First-principles data

Task: estimate the r2SCAN+SOC result for the (100) surface of GaAl4As2Sb3 [I-4m2] (4.2 Å film) (remark: doubtful: it includes the strain energy of another functional's geometry).
Answer: surface energy per unit area 0.55 J/m^2

Q: What does PBEsol give for an As substitutional on N (As_N) in TaMoN [P4/nmm] (12.5% As)?
A: The density of states within about 0.4 eV of the Fermi energy is 0.269 states/eV per atom.